According to PBEsol ΔSCF on r2SCAN+rVV10 geometries, a C atom (bonded to 2 H, C and S) of intact adsorbed BuSH on bare monoclinic ZrO2(-111) (coverage 0.75 per nm²) (remark: its lab check passed, but had no case like this; at best metastable, as a reacted form is lower) has an EB(C 1s) (adsorbate-free surface E_vac = 0, calibrated to one experimental line) of 290.67 eV.

According to r2SCAN+rVV10//rev-vdW-DF2, Zr(CH3C(CH2)CH3)I3* → ZrI3* + CH3C(CH2)CH3* on the Al-terminated D0_23-ZrAl3(110) surface (remark: this method puts whole depositions too far uphill) has a ΔE of reaction with adsorbates at infinite separation of 0.37 eV.

At the LAK on r2SCAN geometries level, a Ga atom (bonded to 4 O; to 5 O without the defect; 2.02 Å from the defect) at an O vacancy with one H 2.3 Å away (charge +1; as H on metal; the missing O was bonded to 1 In, 1 Ga and 2 Zn; the metals nearest to the vacant site are Ga at 2.0 Å, Zn at 2.2 Å, Zn at 2.4 Å, In at 3.0 Å and Ga at 3.1 Å) in amorphous InGaZnO4 (a-InGaZnO4) (remark: such values missed their lab check; a learned potential made the glass) shows a quadrupole interaction constant C_Q of the ⁷¹Ga nucleus of 32.2 MHz.

At the DFT-PBEsol level, the tetragonal (P42/nmc) phase of HfO2 doped with Mg on 6.25% of cation sites, with 3.12% of the O sites vacant for charge compensation (-2% biaxial strain relative to the polar phase's (001) plane, lowest-energy orientation for this phase, one Hf30Mg2O62 SQS cell) (remark: the same calculation in r2SCAN+rVV10 missed its lab check; the tetragonal cell is distorted, and is tetragonal only on average) shows an average clamped static dielectric constant of 30.9, an out-of-plane static k value at fixed strain (4-fold axis perpendicular to the film plane) of 20.6, a smallest eigenvalue of the static εr tensor at zero strain change of 20.5, a middle principal static relative permittivity at fixed strain of 32.9 and a largest principal static dielectric constant at fixed strain of 39.4.

According to r2SCAN+rVV10, the band of the symmetric N-H stretch of NH2 bonded to Hf (one mode per cell) at the reacting site before the step N-HfCl2(NH2)* + NH3 → N-HfCl(NH2)2* + HCl (earlier: HfCl4 binds at N-H and loses Cl as HCl, then NH3 replaces the grafted group's Cl with NH2, releasing HCl) on (0001) surface of β-Si3N4 bearing 6.0 NH2 and 6.0 NH per square nanometer (1.5 nm² supercell) has an average bond length for the stretching mode of 1.017 Å and a Cartesian interatomic force constant along the bond of 40.2 eV/Å².

According to HSE06-D3//r2SCAN+rVV10, Si2H6 adsorbed on the clean GaN(10-10) surface (molecularly adsorbed at 1.01 per nm²) (remark: not checked against measurements; at best metastable, as a reacted form is lower in r2SCAN+rVV10) has an adsorption energy, defined as E(adsorbate/surface) − E(surface) − E(free adsorbate) of -0.92 eV.

At the RPBE//rev-vdW-DF2 level, adsorbed CH3CCC(CH3)O on RhAl(110) (mixed Al/Rh termination, O precoverage 5.9 nm⁻²) (1.01 nm² surface supercell) (remark: the same calculation in rev-vdW-DF2 missed its lab check on clean surfaces; the surface itself rearranges) shows an energy of adsorption (negative = exothermic) of -1.42 eV and an E_ads − E_ads(clean surface), positive if weaker of 0.02 eV.

At the DFT-HSE06 level, substitutional manganese on the hafnium site in tetragonal hafnium orthosilicate (I41/amd) (charge 0, spin 3/2, about C2v symmetry, nucleus: Si with 4 O at 1.60 to 1.64 Å, 2.66 Å from the atom with the most spin) (remark: the isotropic part lacks core polarization) shows a ²⁹Si a_iso of -5.62 MHz and an A_dip(²⁹Si) (A∥ = A_iso + 2A_dip) of -1.05 MHz.